First-principles data

At the r²SCAN level, a Bi_{Sn} center (site 3 of 3) in Ru5Sn7 intermetallic (I4mm, no. 107) (14.3% Bi substitution) shows a lattice constant a of 8.624 Å, a unit-cell parameter c of 6.419 Å, a mean dopant–neighbour distance over the 5 closest atoms of 2.761 Å and a volumetric strain based on volume per atom of 1.652 %.
According to rVV10, a (0 0 1) slab of IrNi2 intermetallic (I4/mmm, no. 139) (15.4 Å thick) has a work function of 5.12 eV.